Compound	Case	Method	Remark	r(Hf-H) [angstrom]	Shortest Hf-N bond distance [angstrom]	Longest Hf–N bond length [angstrom]	Length of the shortest bond from hafnium to surface oxygen [angstrom]	Hf-O bond length to surface (max) [angstrom]	Vertical offset Δz from the highest non-H atom of the pre-adsorption surface [angstrom]
hydroxylated α-cristobalite SiO2(101) (single silanols, 4.9 OH/nm²)	Hf atom (in C6H17HfN2; bonded to H and 2 N, and to 2 O of the surface) of the adsorbed product of the step O-Hf(NEtMe)3* + H2 → O-HfH(NEtMe)2* + HNEtMe (earlier: Hf(NEtMe)4 binds at O-H and loses NEtMe as HNEtMe), coverage = 0.61/nm2	r²SCAN+rVV10	the product may have lower forms	1.89	2.01	2.02	1.96	2.52	1.3